Simulation summary

Compound  Case  Theory  Remark  Result
AlN(0001) surface with 3/4 of the topmost Al atoms terminated by OH and the remaining 1/4 by H₂O  N atom (bonded to 2 C and Hf; accepting an H bond from O; one of 3 alike) of intact adsorbed Hf(NMe2)4, adsorbate coverage of 1.00 per nm²  HSE06 ΔSCF on r²SCAN+rVV10 geometries  not checked against measurements; the slab has an unscreened polarization field; the surface is metastable, as it has a lower form; at best metastable, as a reacted form is lower  core-level N 1s binding-energy shift (relative to N bonded to 2 C and Hf in gaseous Hf(NMe2)4) -0.36 eV
single adatom of C on a one-layer-thick WS₂ sheet  -  rev-vdW-DF2  not checked against measurements  adsorption energy from the free atom (negative if bound) -1.839 eV